Computed values

DFT-r2SCAN run on Ca2PdPt2 (No. 71) finished: room-temperature resistivity = 17 μΩ·cm
DFT-r2SCAN run on Cu2Al3 (P-3m1) finished: room-temperature resistivity = 7 μΩ·cm
DFT-r2SCAN run on Ba2In3Zn (No. 8) finished: room-temperature resistivity = 62 μΩ·cm
DFT-r2SCAN run on Al4GeIr (No. 141) finished: room-temperature resistivity = 17 μΩ·cm
DFT-PBEsol run on B4DyRu4 (No. 142) finished: room-temperature resistivity = 150 μΩ·cm
DFT-PBEsol run on full-Heusler MnRu2Sn finished: room-temperature resistivity = 42 μΩ·cm
PBEsol + SOC run on D03 Ta3W (No. 225) finished: room-temperature resistivity = 10 μΩ·cm
PBEsol + SOC run on AuGaZr (No. 187) finished: room-temperature resistivity = 51 μΩ·cm
DFT-r2SCAN run on LuNiGe2 (Cmcm) finished: room-temperature resistivity = 26 μΩ·cm
DFT-r2SCAN run on Cu4PtZr (No. 216) finished: room-temperature resistivity = 21 μΩ·cm
DFT-r2SCAN run on C5OZr6 (No. 12) finished: room-temperature resistivity = 16 μΩ·cm
DFT-PBEsol run on Rh2FeGa (Fm-3m) finished: room-temperature resistivity = 7 μΩ·cm